First-principles data

IrNiCu₂ in Pmm2, #25 by GGA-PBEsol → ρ(300 K) 16.4 micro-ohm cm
Zr3S4Se2 in Cm by optB88-vdW (remark: doubtful: it includes the strain energy of another functional's geometry) → formation energy -1.65 eV per atom
CsCl-type RhAl, +1% strain applied along the [110] axis by GGA-PBEsol (remark: without LO-TO splitting) → highest phonon wavenumber at q = 0 (without LO–TO splitting) 295 cm⁻¹
SrHfCoAs₂ in I4̄m2, #119 by GGA-PBEsol → frequency of the lowest Γ-point optical mode (negative values denote imaginary frequencies) 82.81 cm⁻¹
CaLa₂Ga₃ in P4/mmm, #123, -1.2% strain applied along the [001] axis by r²SCAN → atomic volume 26.0 A^3/atom
Ti₂P in P6̄2m, #189 by r²SCAN → ρ(300 K) 170.4 micro-ohm cm
Pt₂IrSi₃ in P4/mmm, #123 by GGA-PBEsol → average DOS within approximately ±0.2 eV of the Fermi level 0.458 states/eV per atom
TiVAs in P4/nmm, #129 by MACE-MPA-0 (machine-learned potential) → incompressibility 127 GPa
ScAlO₃ in R3c, #161 by PET-OMAD-S (machine-learned potential) (remark: without LO-TO splitting) → highest phonon wavenumber at q = 0 (without LO–TO splitting) 693 cm⁻¹
RuPtCuAl in Pmmm, #47 by SCAN (remark: doubtful: it includes the strain energy of another functional's geometry) → formation energy -0.51 eV per atom
ZrVNb₂N₄ in Pmm2, #25 by HSEsol+SOC → theoretical E_g 0.00 eV
CuNb₂S₅O in P1, #1, +3% strain applied along the [010] axis by PET-OMAD-S (machine-learned potential) → atomic volume 20.6 A^3/atom